Computed values

W$_2$IrRh, (110) slab, ca. 8 Å thick by TM → calculated bandgap energy 0.00 eV